{"compound": "bismuth cadmium telluride (Bi2CdTe4)", "space_group": "R-3m, #166", "system": "temperature: 600, bands: hse06", "method": "Boltzmann transport at a constant relaxation time (r2SCAN's bands fitted to HSE06's, with spin-orbit coupling)", "Seebeck coefficient without doping at 600 K [μV/K]": -138}